AgAlSTe in I212121, (110) facet, terminated by S over AgAl, from the bulk band edges / hybrid DFT (HSE06) / valence band maximum below the vacuum level: 5.99 eV
C7H3NO4Pb in P21/c, (100) facet, terminated by half a plane of H over H, from the bulk band edges / r2SCAN+rVV10 / valence band maximum below the vacuum level: 5.45 eV
As2BaGeO8 in C2/m, (11-2) facet, terminated by O over O, O, O and BaGeAs2, from the bulk band edges / DFT (r2SCAN) / valence band maximum below the vacuum level: 8.14 eV
beta-BaF6Zr, (111) facet, terminated by F (out of BaF2) over F, BaF (out of BaF2) and Zr, from the bulk band edges / hybrid DFT (HSE06) / valence band maximum below the vacuum level: 10.23 eV
B2Mg3O8Pt in C2/m, (100) facet, terminated by O over Mg, O and B, from the bulk band edges / hybrid DFT (HSE06) / valence band maximum below the vacuum level: 7.61 eV
As2Rb2Sn in Ibam, (110) facet, terminated by Rb over As, from the bulk band edges / r2SCAN+rVV10 / valence band maximum below the vacuum level: 2.26 eV
Al2Cu2STe3 in C2, (110) facet, terminated by Cu over Te, from the bulk band edges / r2SCAN+rVV10 / valence band maximum below the vacuum level: 4.99 eV
BGd3O3S3 in P-1, (011) facet, terminated by S over O, from the bulk band edges / DFT (r2SCAN) / valence band maximum below the vacuum level: 5.74 eV